La<sub>3</sub>AsO (Pm-3m); r2SCAN+rVV10; ΔE<sub>f</sub>: -1.74 eV/atom